Simulation summary

| compound | space group | observed | functional | remark | energy of formation [eV per atom] |
|---|---|---|---|---|---|
| Ca2Cu3O4Cl2 | I4/mmm | - | SevenNet-0 (machine-learned potential) | - | -1.52 |
| FeNiAsBr | P3m1 | - | DFT (LDA) | doubtful: it includes the strain energy of another functional's geometry | -0.05 |
| HfSnS3Se | P3m1 | - | rev-vdW-DF2 | - | -1.03 |
| GaAlS3 | Cm | - | DFT-PBEsol | - | -0.84 |
| lithium borocarbide (LiBC) | P6_3/mmc | - | PBEsol+D3(BJ) | doubtful: it includes the strain energy of another functional's geometry | -0.43 |
| CoAgAl2 | P4/mmm | - | MACE-MPA-0 (machine-learned potential) | not the ground state | -0.19 |
| CrMo2N3 | P-3m1 | - | MACE-MPA-0 (machine-learned potential) | - | -0.42 |
| Si3Ge13 | P3m1 | - | DFT-PBEsol | doubtful: it includes the strain energy of another functional's geometry | 0.02 |
| InGa3Se3S | P3m1 | - | PBE+D3(BJ) | - | -0.56 |
| RuPdAl2 | P4/mmm | - | DFT-PBEsol | doubtful: it includes the strain energy of another functional's geometry | -0.84 |
| BiGaSe2Te | P3m1 | - | DFT (LDA) | - | -0.27 |
| CoTe | P63/mmc | formation enthalpy -38 kJ/mol (298 K) | WC | doubtful: it includes the strain energy of another functional's geometry | 0.10 |
| CsAg4Se3 | P4/mmm | - | DFT (r2SCAN) | doubtful: it includes the strain energy of another functional's geometry | -0.38 |
| PdSeS | P2_1/c | - | rVV10 | - | -0.30 |
| CaPb | P4/mmm | formation enthalpy -119.7 kJ/mol | PET-OMat-S (machine-learned potential) | - | -0.53 |
| Sr2LuNbO6 | Amm2 | - | DFT (LDA) | - | -3.46 |